Simulation summary

r²SCAN + SOC gives hole-type charge carriers in trigonal Ba₂H₃Br [P-3m1, No. 164] a S (600 K, doping 1e+18 cm⁻³) of 557 μV/K, a S (600 K, doping 1e+19 cm⁻³) of 359 μV/K, a S (600 K, doping 1e+20 cm⁻³) of 165 μV/K and a S (600 K, doping 1e+21 cm⁻³) of 26 μV/K.
r²SCAN + SOC predicts that hole-type charge carriers in wurtzite cadmium(II) telluride [P6₃mc, No. 186] (remark: The undoped crystal's own electrons and holes change the coefficient by 10 μV/K or more up to 10¹⁸ per cm³ at 900 K, and the second set's often at heavier doping and lower temperature too. Those values hang on the gap, and on giving electrons and holes the same relaxation time. r2SCAN usually makes a gap too narrow. HSE06 gives these bands a gap of 1.32 eV) has a S (600 K, doping 1e+18 cm⁻³) of 568 μV/K, a S (600 K, doping 1e+19 cm⁻³) of 372 μV/K, a S (600 K, doping 1e+20 cm⁻³) of 189 μV/K and a S (600 K, doping 1e+21 cm⁻³) of 60 μV/K.
HSE06 + SOC predicts that holes in InVO4 [Cmcm] has a S (600 K, doping 1e+18 cm⁻³) of 750 μV/K, a S (600 K, doping 1e+19 cm⁻³) of 553 μV/K, a S (600 K, doping 1e+20 cm⁻³) of 361 μV/K and a S (600 K, doping 1e+21 cm⁻³) of 200 μV/K.
r²SCAN + SOC gives electrons as charge carriers in monoclinic AgGeNbO₅ [C2/c, No. 15] a S (600 K, doping 1e+18 cm⁻³) of -661 μV/K, a S (600 K, doping 1e+19 cm⁻³) of -463 μV/K, a S (600 K, doping 1e+20 cm⁻³) of -274 μV/K and a S (600 K, doping 1e+21 cm⁻³) of -121 μV/K.
HSE06 + SOC predicts that hole-type charge carriers in monoclinic SrTiGeO₅ [P2₁/c, No. 14] has a S (600 K, doping 1e+18 cm⁻³) of 803 μV/K, a S (600 K, doping 1e+19 cm⁻³) of 604 μV/K, a S (600 K, doping 1e+20 cm⁻³) of 406 μV/K and a S (600 K, doping 1e+21 cm⁻³) of 209 μV/K.
r²SCAN + SOC predicts that electrons as charge carriers in monoclinic Ba₃SnP₃ [P2₁/c, No. 14] (remark: The undoped crystal's own electrons and holes change the coefficient by 10 μV/K or more up to 10¹⁸ per cm³ at 900 K, and the second set's often at heavier doping and lower temperature too. Those values hang on the gap, and on giving electrons and holes the same relaxation time. r2SCAN usually makes a gap too narrow. HSE06 gives these bands a gap of 1.37 eV) has a S (600 K, doping 1e+18 cm⁻³) of -635 μV/K, a S (600 K, doping 1e+19 cm⁻³) of -437 μV/K, a S (600 K, doping 1e+20 cm⁻³) of -246 μV/K and a S (600 K, doping 1e+21 cm⁻³) of -88 μV/K.
HSE06 + SOC predicts that hole-type charge carriers in orthorhombic Ca₃In₂P₄ [Pnnm, No. 58] has a S (600 K, doping 1e+18 cm⁻³) of 486 μV/K, a S (600 K, doping 1e+19 cm⁻³) of 294 μV/K, a S (600 K, doping 1e+20 cm⁻³) of 142 μV/K and a S (600 K, doping 1e+21 cm⁻³) of 62 μV/K.
r²SCAN + SOC gives holes in Li2GeO3 [Cmc21] a S (600 K, doping 1e+18 cm⁻³) of 851 μV/K, a S (600 K, doping 1e+19 cm⁻³) of 653 μV/K, a S (600 K, doping 1e+20 cm⁻³) of 455 μV/K and a S (600 K, doping 1e+21 cm⁻³) of 259 μV/K.
HSE06 + SOC predicts that hole-type charge carriers in monoclinic palladium(II) diphosphate [C2/c, No. 15] (remark: The holes are so heavy that they may hop rather than move in bands, which the calculation assumes) has a S (600 K, doping 1e+18 cm⁻³) of 820 μV/K, a S (600 K, doping 1e+19 cm⁻³) of 622 μV/K, a S (600 K, doping 1e+20 cm⁻³) of 423 μV/K and a S (600 K, doping 1e+21 cm⁻³) of 222 μV/K.
r²SCAN + SOC predicts that hole-type charge carriers in natroxalate (disodium oxalate) (remark: The holes are so heavy that they may hop rather than move in bands, which the calculation assumes) has a S (600 K, doping 1e+18 cm⁻³) of 860 μV/K, a S (600 K, doping 1e+19 cm⁻³) of 661 μV/K, a S (600 K, doping 1e+20 cm⁻³) of 462 μV/K and a S (600 K, doping 1e+21 cm⁻³) of 262 μV/K.
HSE06 + SOC predicts that electrons as charge carriers in marcasite-type ruthenium ditelluride [Pnnm, No. 58] has a S (600 K, doping 1e+18 cm⁻³) of -682 μV/K, a S (600 K, doping 1e+19 cm⁻³) of -487 μV/K, a S (600 K, doping 1e+20 cm⁻³) of -309 μV/K and a S (600 K, doping 1e+21 cm⁻³) of -163 μV/K.
r²SCAN + SOC predicts that hole-type charge carriers in monoclinic Zr₃Ni₂Pd₂Sb₄ [Pm, No. 6] (remark: The undoped crystal's own electrons and holes change the coefficient by 10 μV/K or more up to 10²¹ per cm³ at 300 K, up to 10²¹ at 600 K and up to 10²¹ at 900 K, and the second set's often at heavier doping and lower temperature too. Those values, of which some even have their sign reversed, hang on the overlap, and on giving electrons and holes the same relaxation time. HSE06 gives these bands no gap) has a S (600 K, doping 1e+18 cm⁻³) of -30 μV/K, a S (600 K, doping 1e+19 cm⁻³) of -30 μV/K, a S (600 K, doping 1e+20 cm⁻³) of -29 μV/K and a S (600 K, doping 1e+21 cm⁻³) of -11 μV/K.
HSE06 + SOC gives electrons as charge carriers in β-strontium imide a S (600 K, doping 1e+18 cm⁻³) of -621 μV/K, a S (600 K, doping 1e+19 cm⁻³) of -423 μV/K, a S (600 K, doping 1e+20 cm⁻³) of -232 μV/K and a S (600 K, doping 1e+21 cm⁻³) of -83 μV/K.
HSE06 + SOC gives holes in LiP [P21/c] a S (600 K, doping 1e+18 cm⁻³) of 630 μV/K, a S (600 K, doping 1e+19 cm⁻³) of 432 μV/K, a S (600 K, doping 1e+20 cm⁻³) of 241 μV/K and a S (600 K, doping 1e+21 cm⁻³) of 89 μV/K.
r²SCAN + SOC gives electrons as charge carriers in monoclinic Y₄C₇ [P2₁/c, No. 14] (remark: The undoped crystal's own electrons and holes change the coefficient by 10 μV/K or more up to 10¹⁹ per cm³ at 900 K, and the second set's often at heavier doping and lower temperature too. Those values hang on the gap, and on giving electrons and holes the same relaxation time. r2SCAN usually makes a gap too narrow. HSE06 gives these bands a gap of 1.19 eV) a S (600 K, doping 1e+18 cm⁻³) of -676 μV/K, a S (600 K, doping 1e+19 cm⁻³) of -482 μV/K, a S (600 K, doping 1e+20 cm⁻³) of -287 μV/K and a S (600 K, doping 1e+21 cm⁻³) of -110 μV/K.
r²SCAN + SOC predicts that electrons as charge carriers in orthorhombic AgHfF₅ [Immm, No. 71] has a S (600 K, doping 1e+18 cm⁻³) of -527 μV/K, a S (600 K, doping 1e+19 cm⁻³) of -331 μV/K and a S (600 K, doping 1e+20 cm⁻³) of -150 μV/K.
HSE06 + SOC gives electrons as charge carriers in monoclinic Mg₂BN₂Br [C2/c, No. 15] a S (600 K, doping 1e+18 cm⁻³) of -447 μV/K, a S (600 K, doping 1e+19 cm⁻³) of -253 μV/K and a S (600 K, doping 1e+20 cm⁻³) of -93 μV/K.
HSE06 + SOC gives electrons as charge carriers in cubic cesium lead trichloride a S (600 K, doping 1e+18 cm⁻³) of -379 μV/K, a S (600 K, doping 1e+19 cm⁻³) of -194 μV/K and a S (600 K, doping 1e+20 cm⁻³) of -70 μV/K.
HSE06 + SOC gives holes in CaAlSiN3 [P21] a S (600 K, doping 1e+18 cm⁻³) of 726 μV/K, a S (600 K, doping 1e+19 cm⁻³) of 528 μV/K, a S (600 K, doping 1e+20 cm⁻³) of 331 μV/K and a S (600 K, doping 1e+21 cm⁻³) of 146 μV/K.
r²SCAN + SOC gives hole-type charge carriers in hexagonal YbAuSb [P6₃mc, No. 186] (remark: The undoped crystal's own electrons and holes change the coefficient by 10 μV/K or more up to 10²¹ per cm³ at 300 K, up to 10²¹ at 600 K and up to 10²¹ at 900 K, and the second set's often at heavier doping and lower temperature too. Those values, of which some even have their sign reversed, hang on the overlap, and on giving electrons and holes the same relaxation time. r2SCAN can close a real gap) a S (600 K, doping 1e+18 cm⁻³) of -102 μV/K, a S (600 K, doping 1e+19 cm⁻³) of -102 μV/K, a S (600 K, doping 1e+20 cm⁻³) of -102 μV/K and a S (600 K, doping 1e+21 cm⁻³) of -108 μV/K.
r²SCAN + SOC predicts that hole-type charge carriers in monoclinic BiTaF₈ [P2₁/m, No. 11] (remark: The holes are so heavy that they may hop rather than move in bands, which the calculation assumes) has a S (600 K, doping 1e+18 cm⁻³) of 807 μV/K, a S (600 K, doping 1e+19 cm⁻³) of 609 μV/K, a S (600 K, doping 1e+20 cm⁻³) of 410 μV/K and a S (600 K, doping 1e+21 cm⁻³) of 213 μV/K.
r²SCAN + SOC predicts that electrons as charge carriers in FeSi-type cobalt monosilicide (remark: The undoped crystal's own electrons and holes change the coefficient by 10 μV/K or more up to 10²⁰ per cm³ at 300 K, up to 10²¹ at 600 K and up to 10²¹ at 900 K, and the second set's often at heavier doping and lower temperature too. Those values, of which some even have their sign reversed, hang on the overlap, and on giving electrons and holes the same relaxation time. HSE06 gives these bands no gap) has a S (600 K, doping 1e+18 cm⁻³) of -7 μV/K, a S (600 K, doping 1e+19 cm⁻³) of -8 μV/K, a S (600 K, doping 1e+20 cm⁻³) of -16 μV/K and a S (600 K, doping 1e+21 cm⁻³) of -67 μV/K.
r²SCAN + SOC gives hole-type charge carriers in tetragonal YCuOS [P4/nmm, No. 129] a S (600 K, doping 1e+18 cm⁻³) of 721 μV/K, a S (600 K, doping 1e+19 cm⁻³) of 523 μV/K, a S (600 K, doping 1e+20 cm⁻³) of 327 μV/K and a S (600 K, doping 1e+21 cm⁻³) of 146 μV/K.
HSE06 + SOC gives electrons in Tl2PbCr2O8 [R-3m] a S (600 K, doping 1e+18 cm⁻³) of -659 μV/K, a S (600 K, doping 1e+19 cm⁻³) of -460 μV/K, a S (600 K, doping 1e+20 cm⁻³) of -263 μV/K and a S (600 K, doping 1e+21 cm⁻³) of -88 μV/K.
HSE06 + SOC gives hole-type charge carriers in rhombohedral AgSn₂TeS₃ [R-3m, No. 166] a S (600 K, doping 1e+18 cm⁻³) of 156 μV/K, a S (600 K, doping 1e+19 cm⁻³) of 452 μV/K, a S (600 K, doping 1e+20 cm⁻³) of 275 μV/K and a S (600 K, doping 1e+21 cm⁻³) of 90 μV/K.
HSE06 + SOC predicts that electrons in K2AuBi [Cmcm] has a S (600 K, doping 1e+18 cm⁻³) of -511 μV/K, a S (600 K, doping 1e+19 cm⁻³) of -317 μV/K, a S (600 K, doping 1e+20 cm⁻³) of -155 μV/K and a S (600 K, doping 1e+21 cm⁻³) of -68 μV/K.
HSE06 + SOC predicts that hole-type charge carriers in monoclinic BaBi₂F₈ [C2/m, No. 12] has a S (600 K, doping 1e+18 cm⁻³) of 696 μV/K, a S (600 K, doping 1e+19 cm⁻³) of 498 μV/K, a S (600 K, doping 1e+20 cm⁻³) of 301 μV/K and a S (600 K, doping 1e+21 cm⁻³) of 114 μV/K.
r²SCAN + SOC gives electrons as charge carriers in orthorhombic CaAu₂GeSe₄ [I222, No. 23] a S (600 K, doping 1e+18 cm⁻³) of -542 μV/K, a S (600 K, doping 1e+19 cm⁻³) of -346 μV/K, a S (600 K, doping 1e+20 cm⁻³) of -164 μV/K and a S (600 K, doping 1e+21 cm⁻³) of -61 μV/K.
HSE06 + SOC predicts that hole-type charge carriers in defect chalcopyrite HgAl₂S₄ has a S (600 K, doping 1e+18 cm⁻³) of 814 μV/K, a S (600 K, doping 1e+19 cm⁻³) of 616 μV/K, a S (600 K, doping 1e+20 cm⁻³) of 417 μV/K and a S (600 K, doping 1e+21 cm⁻³) of 219 μV/K.
r²SCAN + SOC gives hole-type charge carriers in y-YDS a S (600 K, doping 1e+18 cm⁻³) of 753 μV/K, a S (600 K, doping 1e+19 cm⁻³) of 555 μV/K, a S (600 K, doping 1e+20 cm⁻³) of 358 μV/K and a S (600 K, doping 1e+21 cm⁻³) of 174 μV/K.
r²SCAN + SOC predicts that holes in MgCdO2 [Cm] has a S (600 K, doping 1e+18 cm⁻³) of 748 μV/K, a S (600 K, doping 1e+19 cm⁻³) of 550 μV/K, a S (600 K, doping 1e+20 cm⁻³) of 351 μV/K and a S (600 K, doping 1e+21 cm⁻³) of 154 μV/K.
HSE06 + SOC gives electrons as charge carriers in monoclinic Cu₂ZnIn₂S₅ [Cm, No. 8] a S (600 K, doping 1e+18 cm⁻³) of -357 μV/K, a S (600 K, doping 1e+19 cm⁻³) of -174 μV/K and a S (600 K, doping 1e+20 cm⁻³) of -56 μV/K.